Calculated properties

| crystal | space group | case | method | remark | result |
|---|---|---|---|---|---|
| Laves phase KBi2 | - | - | AM05+SOC | doubtful: the k-mesh, or the interpolation on it, may be too coarse | density of states within about 0.2 eV of the Fermi level 0.493 states/eV per atom |
| Ta2RuFe | No. 123 | - | PBE | - | density of states within about 0.2 eV of the Fermi level 0.680 states/eV per atom; mean Fermi velocity 3.688 10⁵ m/s; spin polarisation near the Fermi level 38.04 %; largest spin moment on one atom 1.547 μB |
| GaBAsSb | P3m1 | - | PBEsol | - | density of states within about 0.2 eV of the Fermi level 0.377 states/eV per atom; mean Fermi velocity 8.869 10⁵ m/s |
| ZrTi2NiSi4 | No. 6 | +4.5% shear strain between [100] and [010] | PBE | - | density of states within about 0.2 eV of the Fermi level 0.581 states/eV per atom; energy relative to the unstrained cell 6.479 meV/atom; shear stress 3.057 GPa |
| ZrMoN2 | No. 123 | - | revPBE | - | density of states within about 0.2 eV of the Fermi level 0.630 states/eV per atom; mean Fermi velocity 5.220 10⁵ m/s |
| Ni8CAs | No. 123 | - | PBE | - | density of states within about 0.2 eV of the Fermi level 1.352 states/eV per atom; spin polarisation near the Fermi level -38.26 %; largest spin moment on one atom 0.691 μB |
| CoVN2Cl2 | No. 187 | - | rev-vdW-DF2 | - | density of states within about 0.2 eV of the Fermi level 0.953 states/eV per atom; spin polarisation near the Fermi level -42.85 %; largest spin moment on one atom 2.353 μB |
| AuGaBi2 | No. 123 | - | vdW-DF-cx | doubtful | density of states within about 0.2 eV of the Fermi level 0.445 states/eV per atom; mean Fermi velocity 9.842 10⁵ m/s |
| TiMoCN | No. 160 | - | TPSS | - | density of states within about 0.2 eV of the Fermi level 0.390 states/eV per atom; mean Fermi velocity 5.271 10⁵ m/s |
| TaNbV2N4 | No. 25 | - | r2SCAN | doubtful | density of states within about 0.2 eV of the Fermi level 0.088 states/eV per atom |
| Fe2CuPtB4 | No. 6 | - | SCAN | - | density of states within about 0.2 eV of the Fermi level 0.376 states/eV per atom; spin polarisation near the Fermi level -22.98 %; largest spin moment on one atom 1.876 μB |
| Sr2NbSnO6 | No. 123 | at 6 GPa | PBEsol | - | density of states within about 0.2 eV of the Fermi level 0.393 states/eV per atom |